Computed values

We ran PBEsol on antipolar orthorhombic (Pbca) HfO2 with Sb on 18.8% of the cation sites and compensating vacancies on 4.69% of the O sites (stress-free, one quasi-random Hf26Sb6O61 cell) (remark: not checked against measurements; a more distorted form of the stress-free antipolar phase is lower) and found that its energy above the polar orthorhombic phase (Pca2_1) is 12.5 meV per formula unit. When a vacancy on the hcp Ru(11-20) surface (in a larger cell of 160 sites, ideal cut) is calculated with RPBE (remark: not checked against measurements; uses lower magnetic states in which it wasn't relaxed; this ideal face wouldn't be stable in equilibrium), the formation energy relative to the bulk is 0.26 eV. We ran HSE06-D3(BJ)//r²SCAN+rVV10 on the reaction Ga* + 3 HCl(g) + CO(g) → Ga vacancy holding 3 H + GaCl3(CO)(g) at a top Ga atom (originally bonded to 3 O) on clean β-Ga2O3(010) (1.37 nm² cell) (remark: not checked against measurements; the surface is metastable, as it has a lower form) and found that its net reaction energy per atom removed is -4.35 eV. When wurtzite GaN with Y on 8.33% of the cation sites ((0001) film at -2% biaxial strain, one quasi-random Ga44Y4N48 cell) is calculated with PBEsol (remark: not checked against measurements), the kt² is 1.5 %. When an In atom (bonded to 6 O; 3.47 Å from the defect) at an O vacancy holding one H (charge +1; as H on metal; the missing O was bonded to 2 Ga and 1 Zn; nearest metals Ga at 1.8 Å, Zn at 2.0 Å, Ga at 2.8 Å, In at 2.9 Å and In at 3.4 Å) in a-InGaZnO4 is calculated with r2SCAN (remark: not checked against measurements; a learned potential made the glass; includes a lasting rearrangement of the glass; without the cell's charged background, about 0.2 eV higher per unit of positive charge; with the core hole its sign may differ), the initial-state ΔBE(In 1s) vs. the In mean in the defect-free film is -0.21 eV and the In 1s binding energy shift in the initial-state approximation, relative to the same atom without the defect is -0.01 eV. We ran PBEsol on Lu-substituted polar orthorhombic HfO2 with Lu on 18.8% of cation sites and 4.69% of the O sites vacant to compensate it (stress-free, one quasi-random Hf26Lu6O61 cell, single domain, axis 1 the long one and 3 along the polarization as counted from fluorite) (remark: not checked against measurements; the polar phase is strongly distorted; a more distorted form of the stress-free polar phase is lower) and found that its C44 is 59 GPa, its C55 is 55 GPa and its C66 is 82 GPa. When a Ge atom (bonded to 3 Si at 2.39 to 2.46 Å and 1 Ge at 2.49 Å; 0.5 Å into the Si0.5Ge0.5 from the interface) in a stack of SiO2/Si0.5Ge0.5(001) strained to Si is calculated with HSE06 ΔSCF (remark: atoms' shifts narrowly missed their lab check; one small model of the interface; the alloy is an ordered stand-in), the Ge 2p XPS peak shift toward higher binding energy from the average position inside the Si0.5Ge0.5 is 0.12 eV. We ran r²SCAN+rVV10 on the reaction CH3* → CH2* + H* (decomposition of an adsorbed fragment; the group's H moves to a surface Si atom that is two bonds from its site) at two neighbouring atoms of a step's edge (Si-CH3 and bare Si) on 4H-SiC(000-1) with single-bilayer steps and hydrogen passivation everywhere but the reaction site (2.62 nm² cell) and found that its length of the newly formed H-Si bond in the product is 1.50 angstrom.